DFT results

Compound	Case	Functional	Remark	Smallest principal ¹⁹⁹Hg hyperfine interaction constant by absolute value [MHz]	Principal ¹⁹⁹Hg hyperfine coupling of middle magnitude [MHz]	¹⁹⁹Hg hyperfine tensor eigenvalue of largest absolute value [MHz]
beta-silicon nitride	mercury incorporated on the silicon sublattice, charge -3, spin 1/2, about Cs symmetry, nucleus: Hg with 3 N at 2.21 to 2.42 Å, part of the defect and with the most spin	HSE06	this charge is never the stable one; the isotropic part lacks core polarization	20013	20030	20414